Calculated properties

calcium titanium oxide Ca2TiO4 (Pnma, #62), substitutional Sm impurity at the Ca site (SmCa), multiplicity 4, Wyckoff letter c, fractional position 0.22, 0.25, 0.49 | DFT-HSE06 (remark: further charges may be stable; 4f levels left out) | (+1/0) donor level above the valence band: 5.09 eV | (+1/0) donor level below the conduction band: 0.74 eV
MgZn7O8 (Cm), F on O's site, site 2a at 0.78 0 0.67 | r2SCAN with HSE06 band edges | (+1/0) donor level above the valence band: 2.77 eV | (+1/0) donor level below the conduction band: 0.04 eV
Cs3Pr2PmS6 (C2/m), N on S's site, site 8j at 0.23 0.34 0.69 | DFT-HSE06 (remark: 4f levels left out) | (+2/+1) double donor level above the valence band: 1.08 eV | (+2/+1) double donor level below the conduction band: 1.92 eV | (+1/−1) transition level above the valence band: 1.22 eV | (+1/−1) transition level below the conduction band: 1.78 eV
rutile SnO2 (P42/mnm), Al on Sn's site next to Zn on Sn's site | PBE0 (remark: the host may rearrange around Al_Sn–Zn_Sn(-1)) | (−1/−2) double acceptor level above the valence band: 2.09 eV
alpha-Al2O3 (R-3c), Ga on Al's site next to N on O's site | DFT-HSE06 | (0/−1) acceptor level above the valence band: 2.71 eV | (0/−1) acceptor level below the conduction band: 5.39 eV
ordered GaSb0.5As0.5 (I-42d, #122), substitutional C impurity at the Sb site (CSb) | r2SCAN+rVV10 with HSE06 band edges | (0/−1) acceptor level above the valence band: 0.01 eV | (0/−1) acceptor level below the conduction band: 1.05 eV
indium gallium zinc oxide InGaZnO4 (P2/m, #10), Sn–F defect pair (SnIn–FO), long-range-ordered alloy | DFT-r2SCAN (remark: at or just beyond a band edge in HSE06) | (+2/0) transition level above the valence band: 2.23 eV
bixbyite In2O3 (Ia-3), Ge on In's site next to interstitial F | DFT-HSE06 (remark: Ge_In–F_i can rearrange into a lower defect) | (+1/0) donor level above the valence band: 0.69 eV | (+1/0) donor level below the conduction band: 1.91 eV
SrBi6O4(PO4)4 (P-1), V on Bi's site, site 2i at 0.33 0.13 0.51 | DFT-HSE06 | (+2/+1) double donor level above the valence band: 1.59 eV | (+2/+1) double donor level below the conduction band: 3.34 eV | (+1/0) donor level above the valence band: 2.08 eV | (+1/0) donor level below the conduction band: 2.85 eV | (0/−1) acceptor level above the valence band: 3.49 eV | (0/−1) acceptor level below the conduction band: 1.44 eV
double perovskite ScCa2SbO6, substitutional Mg impurity at the Sc site (MgSc) | r2SCAN with HSE06 band edges (remark: further charges may be stable) | (0/−1) acceptor level above the valence band: 1.10 eV | (0/−1) acceptor level below the conduction band: 4.69 eV
RbOH·H2O (Cmc2_1, #36), O vacancy (VO), Wyckoff site 4a, x = 0, y = 0.47, z = 0.1 | r2SCAN with HSE06 band edges (remark: further charges may be stable) | (+2/0) transition level above the valence band: 3.01 eV | (+2/0) transition level below the conduction band: 3.13 eV
lead titanium oxide PbTiO3 (C2/c, #15), Pb vacancy (VPb) | DFT-HSE06 (remark: further charges may be stable) | (+2/−2) transition level above the valence band: 1.09 eV | (+2/−2) transition level below the conduction band: 2.76 eV